Computed values

Within DFT-r2SCAN, Sc<sub>3</sub>GaS (space group Pnma) is found to have a main component V<sub>zz</sub> of the EFG tensor at Ga of 6.80 ×10²¹ V/m², an EFG asymmetry parameter η at the Ga site of 0.56, a Ga quadrupolar coupling constant C<sub>Q</sub> (absolute value) of 28.1 MHz, a highest ν<sub>NQR</sub>(Ga) of 14.8 MHz, a main component V<sub>zz</sub> of the EFG tensor at S of -0.48 ×10²¹ V/m² and an EFG asymmetry parameter η at the S site of 0.33.
Within DFT-r2SCAN, Rb<sub>2</sub>OsF<sub>6</sub> (space group P-3m1) is found to have a main component V<sub>zz</sub> of the EFG tensor at Os of 38.0 ×10²¹ V/m² and an EFG asymmetry parameter η at the Os site of 0.20.
Cr<sub>3</sub>PtB<sub>3</sub> (space group Cmcm) was studied in DFT-r2SCAN, where its main component V<sub>zz</sub> of the EFG tensor at Pt equals 16.6 ×10²¹ V/m² and its EFG asymmetry parameter η at the Pt site equals 0.90.
Within DFT-r2SCAN, Ba2AuZn2 (space group C2/m) is found to have a main component V<sub>zz</sub> of the EFG tensor at Au of 27.9 ×10²¹ V/m², an EFG asymmetry parameter η at the Au site of 0.20, an Au quadrupolar coupling constant C<sub>Q</sub> (absolute value) of 369 MHz and a highest ν<sub>NQR</sub>(Au) of 186 MHz.
Within DFT-r2SCAN, Rh<sub>4</sub>PtZn<sub>5</sub> (space group P4/mmm) is found to have a main component V<sub>zz</sub> of the EFG tensor at Pt of -3.75 ×10²¹ V/m² and an EFG asymmetry parameter η at the Pt site of 0.00.
Within DFT-r2SCAN, LaYPt4 (space group F-43m) is found to have a main component V<sub>zz</sub> of the EFG tensor at Pt of -23.5 ×10²¹ V/m² and an EFG asymmetry parameter η at the Pt site of 0.00.
La<sub>2</sub>NiIrB<sub>2</sub>N<sub>2</sub> (space group P-4m2) was studied in DFT-r2SCAN, where its main component V<sub>zz</sub> of the EFG tensor at B equals -1.22 ×10²¹ V/m², its B quadrupolar coupling constant C<sub>Q</sub> (absolute value) equals 1.20 MHz, its highest ν<sub>NQR</sub>(B) equals 0.619 MHz and its EFG asymmetry parameter η at the N site equals 0.46.
Within DFT-r2SCAN, Cr<sub>2</sub>Pt<sub>9</sub>Ge (space group P4/mmm) is found to have a main component V<sub>zz</sub> of the EFG tensor at Cr of 0.06 ×10²¹ V/m², an EFG asymmetry parameter η at the Cr site of 0.00, a Cr quadrupolar coupling constant C<sub>Q</sub> (absolute value) of 0.203 MHz and a highest ν<sub>NQR</sub>(Cr) of 0.101 MHz.
YPt<sub>2</sub>Ge (space group Pnma) was studied in DFT-r2SCAN, where its main component V<sub>zz</sub> of the EFG tensor at Pt equals -15.3 ×10²¹ V/m² and its EFG asymmetry parameter η at the Pt site equals 0.38.
Within DFT-r2SCAN, HfMnPt<sub>2</sub> (space group P4/mmm) is found to have a main component V<sub>zz</sub> of the EFG tensor at Hf of 5.76 ×10²¹ V/m², a Hf quadrupolar coupling constant C<sub>Q</sub> (absolute value) of 470 MHz and a highest ν<sub>NQR</sub>(Hf) of 101 MHz.
Within DFT-r2SCAN, BaMgZn (space group P-62m) is found to have a main component V<sub>zz</sub> of the EFG tensor at Ba of 4.10 ×10²¹ V/m², an EFG asymmetry parameter η at the Ba site of 0.17, a Ba quadrupolar coupling constant C<sub>Q</sub> (absolute value) of 23.4 MHz and a highest ν<sub>NQR</sub>(Ba) of 11.8 MHz.
Ti<sub>5</sub>Ir<sub>4</sub>Pt (space group P4/mmm) was studied in DFT-r2SCAN, where its main component V<sub>zz</sub> of the EFG tensor at Pt equals -3.95 ×10²¹ V/m² and its EFG asymmetry parameter η at the Pt site equals 0.00.